First-principles data

Q: What does PBEsol on r²SCAN geometries give for dissolved Hf in ScAl in Pm-3m (rich limits set by the pure elements or spontaneous vacancies, ignoring other compounds) (remark: the same calculation in r2SCAN missed its lab check; this route is in doubt)?
A: The Q (V_Sc mechanism, equilibrium, Sc-rich, from the most stable site) is 3.59 eV and the equilibrium activation energy Q for diffusion via Sc vacancies in the Al-rich limit, measured from its lowest-energy site is 2.13 eV.